Relaxed structures from a DFT study of Au on Mo's site in free-standing monolayer 2H-MoSe2

They can include metastable forms and reference structures, such as a clean host or a free molecule. Learned potentials proposed many of the starting structures, and made any amorphous part.

A slab (AuMo35Se72, charge +1), relaxed in rev-vdW-DF2:
108
Lattice="19.8217 0 0 -9.9108 17.1661 0 0 0 19" pbc="T T F"
Se 6.562 13.29 7.742
Se 8.109 16.126 7.664
Se 4.88 16.204 7.742
Se 9.897 1.91 7.812
Se 13.189 1.913 7.783
Se 16.508 1.949 7.771
Se -1.645 4.816 7.819
Se 8.252 4.764 7.822
Se 11.555 4.772 7.803
Se 14.859 4.784 7.803
Se -3.307 7.637 7.813
Se 0.001 7.635 7.834
Se 3.304 7.626 7.828
Se 6.603 7.616 7.812
Se 9.91 7.621 7.803
Se 13.212 7.628 7.8
Se -4.95 10.483 7.813
Se -1.655 10.489 7.815
Se 1.642 10.483 7.81
Se 4.939 10.47 7.794
Se 8.251 10.466 7.783
Se 11.573 10.476 7.803
Se -6.563 13.334 7.819
Se -3.299 13.349 7.834
Se -0.012 13.346 7.81
Se 3.275 13.335 7.78
Se 9.942 13.321 7.771
Se -1.655 16.214 7.828
Se 1.626 16.209 7.794
Se 3.286 1.897 7.939
Se 6.596 1.913 7.852
Se 1.661 4.791 7.854
Se 4.955 4.756 7.852
Se -4.931 16.209 7.853
Se -0.027 1.959 7.967
Se -8.228 16.163 7.967
Mo 4.941 14.296 9.426
Mo 8.23 14.265 9.366
Mo 6.559 17.161 9.366
Mo 6.629 0 9.524
Mo 9.914 0.002 9.487
Mo 13.189 0.001 9.456
Mo 8.264 2.863 9.504
Mo 11.557 2.863 9.475
Mo 14.842 2.859 9.457
Mo 18.074 2.956 9.522
Mo -3.311 5.736 9.489
Mo 0.004 5.743 9.526
Mo 3.315 5.741 9.524
Mo 6.611 5.726 9.504
Mo 9.911 5.722 9.483
Mo 13.208 5.727 9.477
Mo -1.66 8.59 9.495
Mo 1.654 8.592 9.499
Mo 4.959 8.584 9.487
Mo 8.258 8.576 9.475
Mo 11.563 8.575 9.477
Mo 14.858 8.578 9.484
Mo -6.599 11.43 9.489
Mo -3.302 11.434 9.495
Mo -0.003 11.443 9.488
Mo 3.299 11.442 9.471
Mo 6.596 11.421 9.456
Mo 9.897 11.423 9.457
Mo 11.597 14.174 9.522
Mo -4.936 14.298 9.526
Mo -1.643 14.303 9.499
Mo 1.647 14.303 9.471
Mo 4.973 2.871 9.552
Mo 1.657 2.979 9.603
Mo -6.502 17.111 9.603
Au 0.513 0.297 9.767
Se 8.313 16.243 10.964
Se 13.204 1.902 11.141
Se 16.476 1.872 11.122
Se 14.848 4.759 11.146
Se 4.956 10.501 11.15
Se 8.249 10.484 11.141
Se 11.545 10.479 11.146
Se 9.859 13.332 11.122
Se 3.315 13.358 11.131
Se 6.608 13.36 11.095
Se 1.662 16.207 11.15
Se 4.964 16.209 11.095
Se 3.336 1.926 11.243
Se 6.641 1.913 11.201
Se 9.926 1.909 11.164
Se -1.682 4.832 11.21
Se 4.977 4.795 11.201
Se 8.273 4.776 11.171
Se 11.562 4.768 11.152
Se 1.675 4.88 11.245
Se -3.32 7.638 11.164
Se 6.616 7.642 11.164
Se 9.91 7.629 11.152
Se 13.205 7.624 11.157
Se -0.006 7.665 11.18
Se 3.317 7.664 11.179
Se -4.956 10.472 11.164
Se -1.649 10.492 11.17
Se 1.658 10.506 11.162
Se -6.567 13.293 11.21
Se -3.276 13.329 11.18
Se 0.016 13.349 11.162
Se -4.848 16.177 11.245
Se -1.616 16.207 11.179
Se -0.041 2.184 11.336
Se -8.04 16.039 11.335

A slab (AuMo35Se72, charge -1), relaxed in rev-vdW-DF2:
108
Lattice="19.8217 0 0 -9.9108 17.1661 0 0 0 19" pbc="T T F"
Se 6.593 13.325 7.739
Se 4.925 16.213 7.739
Se 8.174 16.162 7.654
Se 6.584 1.904 7.838
Se 9.896 1.906 7.797
Se 13.197 1.908 7.781
Se 16.502 1.948 7.781
Se -1.646 4.815 7.802
Se 1.644 4.78 7.837
Se 4.94 4.75 7.838
Se 8.247 4.762 7.808
Se 11.558 4.77 7.793
Se 14.867 4.785 7.801
Se -3.303 7.641 7.797
Se -0.001 7.634 7.819
Se 3.299 7.628 7.807
Se 6.599 7.617 7.797
Se 9.91 7.624 7.793
Se 13.215 7.63 7.792
Se -4.945 10.486 7.797
Se -1.651 10.491 7.795
Se 1.644 10.488 7.788
Se 4.943 10.481 7.776
Se 8.25 10.474 7.781
Se 11.578 10.482 7.801
Se -6.566 13.334 7.802
Se -3.3 13.349 7.819
Se -0.006 13.347 7.788
Se 3.292 13.344 7.77
Se 9.938 13.316 7.782
Se -4.95 16.2 7.837
Se -1.656 16.209 7.807
Se 1.637 16.206 7.776
Se 3.265 1.885 7.937
Se -0.066 1.907 7.992
Se -8.297 16.157 7.992
Mo 16.47 0.019 9.39
Mo 6.585 11.434 9.445
Mo 4.955 14.305 9.417
Mo 8.253 14.252 9.391
Mo 3.284 17.152 9.444
Mo 4.96 2.864 9.535
Mo 8.258 2.856 9.484
Mo 11.553 2.86 9.46
Mo 14.841 2.863 9.456
Mo 18.041 2.982 9.521
Mo -3.298 5.75 9.478
Mo 0 5.745 9.513
Mo 3.299 5.747 9.503
Mo 6.603 5.723 9.484
Mo 9.908 5.72 9.467
Mo 13.209 5.728 9.465
Mo -4.955 8.583 9.469
Mo -1.658 8.597 9.477
Mo 1.653 8.599 9.477
Mo 4.953 8.59 9.466
Mo 8.253 8.575 9.46
Mo 11.565 8.575 9.466
Mo -6.581 11.435 9.478
Mo -3.295 11.432 9.477
Mo 0.001 11.445 9.466
Mo 3.299 11.443 9.451
Mo 9.9 11.42 9.457
Mo 11.601 14.134 9.522
Mo -4.936 14.294 9.513
Mo -1.638 14.299 9.477
Mo 1.648 14.302 9.451
Mo -3.285 17.15 9.503
Mo 0.005 17.161 9.466
Mo 1.65 2.995 9.6
Mo -6.494 17.098 9.6
Au 0.539 0.314 9.795
Se 8.36 16.27 10.945
Se 9.92 1.902 11.141
Se 13.199 1.895 11.124
Se 16.463 1.878 11.129
Se 8.265 4.771 11.148
Se 11.561 4.765 11.135
Se 14.854 4.769 11.134
Se -3.312 7.648 11.15
Se 6.607 7.64 11.142
Se 9.908 7.629 11.135
Se 13.211 7.627 11.14
Se -1.642 10.496 11.15
Se 1.658 10.509 11.14
Se 4.951 10.504 11.131
Se 8.24 10.483 11.125
Se 11.557 10.479 11.135
Se 0.019 13.348 11.14
Se 9.858 13.317 11.131
Se 3.318 13.36 11.109
Se 6.609 13.363 11.096
Se 1.662 16.202 11.131
Se 4.967 16.208 11.095
Se 3.324 1.92 11.225
Se 6.632 1.903 11.176
Se -1.68 4.842 11.211
Se 4.964 4.792 11.176
Se 1.667 4.887 11.235
Se -0.005 7.671 11.158
Se 3.312 7.668 11.156
Se -4.944 10.474 11.15
Se -6.559 13.29 11.211
Se -3.271 13.327 11.158
Se -4.846 16.166 11.235
Se -1.615 16.201 11.155
Se -0.054 2.187 11.346
Se -8.048 16.027 11.345
